Simulation summary

Task: estimate the r²SCAN+rVV10 result for the rhombohedral CdGa<sub>4</sub>Sb<sub>4</sub>S (01-120) surface (R3m) (terminated by a half-occupied layer of CdS over Ga<sub>4</sub>Sb<sub>4</sub>, from the bulk band edges).
Answer: CBM depth below vacuum 4.28 eV

Task: estimate the r²SCAN+U result for the rhombohedral Sr<sub>6</sub>Ni<sub>5</sub>O<sub>15</sub> (10-11) surface (R32) (terminated by SrO over Ni, from the bulk band edges).
Answer: CBM depth below vacuum 3.20 eV

Q: What does r²SCAN+rVV10 give for the (331) surface of cubic BaCl2 (Fm-3m) (ending in Cl over Ba, from the bulk band edges)?
A: The CBM depth below vacuum is 1.09 eV.

Task: estimate the HSE result for the orthorhombic Y<sub>3</sub>Si<sub>2</sub>O<sub>8</sub>Cl (110) surface (Pnma) (terminated by 2 O (out of O<sub>3</sub>Cl) over OCl (out of O<sub>3</sub>Cl) and O, from the bulk band edges).
Answer: CBM depth below vacuum 2.20 eV

Q: What does r²SCAN+U give for the (100) surface plane of triclinic Ni<sub>3</sub>Mo<sub>2</sub>O<sub>8</sub>(SeO<sub>3</sub>) (P-1) (terminated by O over Ni, O, O and MoO, from the bulk band edges)?
A: The CBM depth below vacuum is 4.03 eV.

Q: What does HSE give for the monoclinic Cu<sub>2</sub>Ga<sub>2</sub>Te<sub>3</sub>S (11-1) surface (C2) (terminated by GaTe over Te, from the bulk band edges)?
A: The CBM depth below vacuum is 3.89 eV.

Task: estimate the HSE result for the monoclinic Ge<sub>2</sub>SeS (001) surface (P2<sub>1</sub>/m) (terminated by Ge over Se, from the bulk band edges).
Answer: CBM depth below vacuum 3.48 eV

Task: estimate the HSE result for the orthorhombic SiO<sub>2</sub> (110) surface (C222<sub>1</sub>) (terminated by O over Si, from the bulk band edges).
Answer: CBM depth below vacuum 2.82 eV
Experimentally, SiO2 (phase not stated) has an electron affinity of 0.9 eV.

Q: What does r²SCAN give for the monoclinic Ba<sub>2</sub>MgB<sub>2</sub>S<sub>6</sub> (20-1) surface (C2/m) (terminated by S over B, from the bulk band edges)?
A: The CBM depth below vacuum is 4.24 eV.

Q: What does r²SCAN give for the (0001) surface of Ba3ZnNb2O9 (P-3m1) (ending in half a plane of Zn over BaO3, from the bulk band edges)?
A: The CBM depth below vacuum is 1.28 eV.

Q: What does HSE give for the triclinic Cd(H<sub>2</sub>PO<sub>3</sub>)<sub>2</sub>·H<sub>2</sub>O (20-1) surface (P-1) (terminated by O (out of HO) over H (out of HO) and CdH<sub>2</sub>PO<sub>3</sub>, from the bulk band edges)?
A: The CBM depth below vacuum is 1.79 eV.

Task: estimate the HSE result for the orthorhombic CsNa<sub>2</sub>BO<sub>3</sub> (011) surface (Pmmn) (terminated by CsNa over O, from the bulk band edges).
Answer: CBM depth below vacuum -1.56 eV

Q: What does r²SCAN give for the (100) surface plane of perovskite CsCdF₃ (CdF₂ termination above CsF, from the bulk band edges)?
A: The CBM depth below vacuum is 2.96 eV.

Q: What does HSE give for the orthorhombic Ba<sub>2</sub>P<sub>2</sub>O<sub>7</sub> (011) surface (terminated by a half-occupied layer of Ba over O, from the bulk band edges)?
A: The CBM depth below vacuum is -0.98 eV.

Task: estimate the HSE result for the (011) surface of YMgInTe3 (Cmcm) (ending in Mg over Te, from the bulk band edges).
Answer: CBM depth below vacuum 3.19 eV

Q: What does HSE give for the monoclinic Fe(SeO<sub>3</sub>)F (100) surface (P2<sub>1</sub>/c) (terminated by O over FeO, from the bulk band edges)?
A: The CBM depth below vacuum is 4.71 eV.

Q: What does HSE give for the (10-1) surface of Bi3AsSe3 (P21/m) (ending in half a plane of Bi over Se, half a plane of As, half a plane of Bi and Bi, from the bulk band edges)?
A: The CBM depth below vacuum is 3.71 eV.

Q: What does HSE give for the tetragonal Sr<sub>2</sub>Fe<sub>2</sub>OSe<sub>2</sub>F<sub>2</sub> (001) surface (I4/mmm) (terminated by a half-occupied layer of Se over Sr, from the bulk band edges)?
A: The CBM depth below vacuum is 3.64 eV.

Q: What does r²SCAN+rVV10 give for the CaFe2O4-type BaDy<sub>2</sub>S<sub>4</sub> (100) surface (terminated by Ba over S, from the bulk band edges) (remark: 4f levels left out)?
A: The CBM depth below vacuum is 2.50 eV.

Q: What does HSE give for the tetragonal HgCdSe<sub>2</sub> (110) surface (I-42d) (terminated by HgCdSe<sub>2</sub> over HgCdSe<sub>2</sub>, from the bulk band edges)?
A: The CBM depth below vacuum is 5.32 eV.

Task: estimate the r²SCAN result for the orthorhombic La<sub>2</sub>NCl<sub>3</sub> (011) surface (Ibam) (terminated by La over Cl, from the bulk band edges).
Answer: CBM depth below vacuum 1.19 eV

Task: estimate the r²SCAN+U result for the (121) surface of TmFeO3 (Pnma) (ending in O over 2 O, O and O, from the bulk band edges) (remark: 4f levels left out).
Answer: CBM depth below vacuum 3.98 eV

Q: What does r²SCAN give for the (100) surface of InO (I4/mmm) (ending in InO over InO, from the bulk band edges)?
A: The CBM depth below vacuum is 3.89 eV.

Task: estimate the HSE result for the (010) surface of K2PdS2 (Immm) (ending in S over K2Pd, from the bulk band edges).
Answer: CBM depth below vacuum 3.81 eV

Q: What does HSE give for the triclinic SnP<sub>2</sub>O<sub>3</sub>Cl<sub>8</sub> (001) surface (P-1) (terminated by a half-occupied layer of Cl over a half-occupied layer of Cl and P, from the bulk band edges)?
A: The CBM depth below vacuum is 3.17 eV.

Q: What does r²SCAN+rVV10 give for the (001) surface of C4H14Br4N2Pb (P-1) (ending in 2 Br over 2 Pb, 2 Br, 2 H, 2 H and N, from the bulk band edges)?
A: The CBM depth below vacuum is 3.30 eV.

Q: What does HSE give for the orthorhombic TlF (201) surface (Pbcm) (terminated by Tl over F, Tl and F, from the bulk band edges)?
A: The CBM depth below vacuum is 2.55 eV.

Task: estimate the HSE result for the (11-1) surface of AgZrO(AsO4) (C2/c) (ending in Ag over O, from the bulk band edges).
Answer: CBM depth below vacuum 4.14 eV

Task: estimate the HSE result for the orthorhombic MgScRhO<sub>4</sub> (110) surface (Imma) (terminated by a half-occupied layer of Mg over 2 O, from the bulk band edges).
Answer: CBM depth below vacuum 2.41 eV

Q: What does HSE give for the orthorhombic DyMn<sub>2</sub>O<sub>5</sub> (100) surface (Pbam) (terminated by 2 O over Dy, from the bulk band edges) (remark: 4f levels left out)?
A: The CBM depth below vacuum is 3.34 eV.

Task: estimate the HSE result for the tetragonal CuGa<sub>3</sub>P<sub>2</sub>Se<sub>2</sub> (001) surface (P-4m2) (terminated by a half-occupied layer of Cu over Se, from the bulk band edges).
Answer: CBM depth below vacuum 3.62 eV

Q: What does r²SCAN give for the rhombohedral Zn<sub>3</sub>GaAlSe<sub>6</sub> (11-20) surface (R3) (terminated by Zn over Zn<sub>2</sub>Se<sub>3</sub>, from the bulk band edges)?
A: The CBM depth below vacuum is 4.00 eV.